Calculated properties

With ΔSCF with r2SCAN, we obtain for h-BN with C substitutions at B sites (0,0), (1,-1), (1,0) and N sites (0,-1), (1,-1), (1,1) under an applied strain of (+1%, 0%) a triplet energy E_T of 1.24 eV.